DFT results

RuNiI6, sheet / DFT-PBEsol / mean distance to the nearest neighbour: 2.616 Å / height between the outermost atoms: 2.955 Å / lattice constant a: 6.717 Å / mean distance from the I site to its 2 nearest neighbours: 2.632 Å
AlBNSb [P3m1] / DFT-r2SCAN / density: 4.960 g/cm³ / mean distance to the nearest neighbour: 1.857 Å / lattice constant a: 3.412 Å / lattice constant c: 5.764 Å / mean distance from the Sb site to its 3 nearest neighbours: 2.226 Å
SnGeSi6 [R3m] / GFN1-xTB (tight binding) / lowest optical phonon at the zone centre (negative if imaginary): 60.35 cm⁻¹
Y2Sc3AlN6 [C2/m] / HSE06+D3(BJ) / calculated band gap: 1.23 eV
Pt₂Si [P6̄2m], +3% uniaxial strain parallel to [11̄00] / LDA+SOC / density of states within about 0.2 eV of the Fermi level: 0.202 states/eV per atom
MgCu₂O₃ [Cmc2₁] / DFT-PBEsol / density: 4.872 g/cm³ / mean distance to the nearest neighbour: 1.931 Å / lattice constant a: 3.256 Å / lattice constant b: 15.93 Å / lattice constant c: 5.240 Å / mean distance from the Cu site to its 4 nearest neighbours: 1.939 Å
PtVSi [P6₃/mmc], +0.75% equibiaxial strain in (0001) / CHGNet 0.3.0 (machine-learned potential) / energy relative to the unstrained cell: 0.408 meV/atom / mean in-plane stress, positive in tension: 0.628 GPa
Mg₃P [Pm3̄m] / DFT (LDA) / bulk modulus: 56 GPa
tetragonal PbTiO₃ [P4mm] / GW (G₀W₀@PBE) / calculated band gap: 3.28 eV
SnHgSeTe [Pmm2], -3% uniaxial strain parallel to [001] / MACE-MPA-0 (machine-learned potential) / energy relative to the unstrained cell: 1.330 meV/atom / uniaxial stress, positive in tension: -0.463 GPa
Al₈C₃Sn₃ [C2/m] / PBE+D3 (remark: doubtful: it includes the strain energy of another functional's geometry) / energy of formation: 0.21 eV/atom
CdZnTe₂ [R3m], -2% equibiaxial strain in (0001) / DFT-PBE / volume: 31.9 Å³/atom